Simulation summary

Formula & Space group & System & Theory & Result \\
\hline
cubic YSc$_{3}$O$_{6}$ & Ia-3 & - & r2SCAN & V/N 13 A^3/atom \\
orthorhombic NpSi & Cmcm & (021) facet, outermost layer Np, subsurface Si & r2SCAN & μ$_{loc}$ (topmost Np atoms) 3.82 Bohr magnetons \\